Simulation summary

| compound | space group | system | method | E_vac − EF [eV] |
|---|---|---|---|---|
| (101)-oriented monoclinic Sc3MoN4 surface | C2/m, No. 12 | - | r2SCAN | 2.6 |
| (131)-oriented monoclinic ordered Hf0.5Zr1.5S3 surface | C2/m, No. 12 | - | r²SCAN+rVV10 | 3.9 |
| (101)-oriented orthorhombic TiMoN2 surface | Pnma, No. 62 | - | r2SCAN | 3.4 |
| (01-15)-oriented rhombohedral Sc4N3 surface | R-3m, No. 166 | - | r2SCAN | 2.9 |
| (023)-oriented orthorhombic Hf3PN surface | Cmcm, No. 63 | - | r2SCAN | 4.0 |
| TiNb2B4 | Immm | (114) surface | r2SCAN | 3.8 |
| SmFe2SiC | Cmcm | (112) surface | r2SCAN | 3.8 |
| (2-1-12)-oriented trigonal Hf6CN2 surface | P-31m, No. 162 | - | PBEsol | 3.3 |